Calculated properties

[hybrid DFT (HSE06)] Cu2O (Pn-3m), La on Cu's site (remark: a further charge may be stable): highest stable charge = 2 e, lowest stable charge = 0.00 e
[rev-vdW-DF2//r2SCAN+rVV10] SiHMe3 adsorbed on 4H-SiC(0001), with one OH on each top Si atom, coverage 1.02 per nm², intact (remark: not checked against measurements; an idealized termination): adsorption energy (negative if bound) = -0.30 eV
[r2SCAN + Landauer transport] fcc Cu(111)/Cu(111) interface with 3 × 10¹⁴ Si atoms/cm² between the two sides, listed from the bottom up, close-packed rows parallel, the two leads twinned (remark: this method missed its lab check on sharp joins of pure metals; an idealized interface): specific resistance = 0.135 fΩ m², mean electron reflection probability = 13.1 %, Landauer conductance per area = 0.9698 ×10¹⁵ S/m²
[RPBE//rev-vdW-DF2] CCHCHC on O-precovered Ir(111) (3.9 O/nm²), 1.03 nm² cell (remark: the same calculation in rev-vdW-DF2 missed its lab check on clean surfaces): formation energy (against CH4(g) and H2(g)) = 5.72 eV, change in adsorption energy from the clean surface (positive if weaker) = 0.53 eV
[RPBE] pseudomorphic Co on Au(110) (remark: the same calculation in r2SCAN+rVV10 missed its lab check on wetting; two layers have merged into one denser, buckled layer): energy per atom to add monolayer 3 from the unstrained bulk metal = -0.15 eV, energy to add 2 monolayers together from the unstrained bulk metal, per cell with one atom in each = 1.95 eV
[LAK on r2SCAN geometries] amorphous phase of In-Ga-Zn-O with 3:1:2 cation stoichiometry, O atom (neighbours Zn at 2.04 Å (which has 5 O), Zn at 2.05 Å (5 O), In at 2.12 Å (3 O), In at 2.20 Å (6 O); 2.85 Å from the defect) at an O vacancy holding one H (charge 0; as H on metal; the missing O was bonded to 3 In; nearest metals In at 2.0 Å, In at 2.2 Å, In at 2.4 Å, Zn at 3.4 Å and Zn at 3.5 Å) (remark: not checked against measurements; a learned potential made the glass; it may ionize in a larger cell; this form is never the stable one in HSE06): isotropic ¹⁷O hyperfine coupling = -44.7 MHz, principal ¹⁷O hyperfine value (smallest in size) = -36.3 MHz, principal ¹⁷O hyperfine value (middle in size) = -36.6 MHz, principal ¹⁷O hyperfine value (largest in size) = -61.3 MHz
[r2SCAN with half a core hole] amorphous Ga2O3, O atom (neighbours Ga at 1.85 Å (which has 4 O), Ga at 1.95 Å (6 O), Ga at 2.00 Å (6 O)), defect-free, quenched sample 2, 1 eV broadening, energy scale calibrated to ZnO's measured peak (remark: not checked against measurements; a learned potential made the glass): peak cross-section of the O K-edge absorption (1st of 3 peaks) = 1.40 Mb, peak cross-section of the O K-edge absorption (2nd of 3 peaks) = 1.01 Mb, peak cross-section of the O K-edge absorption (3rd of 3 peaks) = 1.13 Mb
[hybrid DFT (HSE06)] zinc-blende SiGe (F-43m), interstitial Ge, an ordered alloy, net spin 0 μB at charge +2 and 1 μB at charge +1 (remark: one charge is never the lowest (negative U); such values missed their lab check): emission width at 0 K (electron capture at charge +2) = 0.07 eV, emission width at 0 K (hole capture at charge +1) = 0.09 eV